InKO2 (space group P63/mmc) was studied in MS2 (remark: doubtful: it includes the strain energy of another functional's geometry), where its formation energy equals -1.64 eV per atom.